Compound & Symmetry & Case & Theory & Average DOS within approximately ±0.2 eV of the Fermi level [states/eV per atom] \\
\hline
(100) TaW surface & No. 65 & 9.6 Å thick film & r2SCAN meta-GGA & 1.143 \\
(010) TiWSi₄ surface & No. 38 & 6.7 Å thick film & RPBE & 0.580 \\